Calculations on a 3-atom Sb cluster on monolayer 1T-PtSe2 (lowest form found, unreacted with the surface) with rev-vdW-DF2 (remark: the same calculation in r2SCAN+rVV10 missed its lab check) yield a binding energy per atom against free atoms (positive if bound) of 2.25 eV.
Calculations on a 4-atom Fe cluster on bare GaN(10-10) (lowest form found, unreacted with the surface) with HSE06+D3(BJ)//r2SCAN+rVV10 (remark: the same calculation in r2SCAN+rVV10 missed its lab check; rests on an intact structure that is metastable against reacting with the surface; the flat form isn't level) yield a binding energy per atom against free atoms (positive if bound) of 2.80 eV and an energy to split into adsorbed clusters of 2 and 2 atoms of 1.62 eV.
With PBEsol, we obtain for 6-atom Nb cluster on the Mo(110) surface (lowest-lying isomer found, unreacted with the support) (remark: the same calculation in r2SCAN+rVV10 missed its lab check; the program warned about an electronic state) a binding energy per atom against free atoms (positive if bound) of 7.51 eV.
Calculations on the Ru_n cluster (n = 6) on silylated α-cristobalite SiO2(101) (OSiMe3 coverage 2.4 nm⁻², OH coverage 2.4 nm⁻²) (lowest-lying isomer found, unreacted with the support) with HSE06+D3(BJ)//r2SCAN+rVV10 (remark: the same calculation in r2SCAN+rVV10 missed its lab check; may include a change of the surface itself; an atom lies within the surface; the program warned about an electronic state) yield a binding energy per atom against free atoms (positive if bound) of 2.95 eV.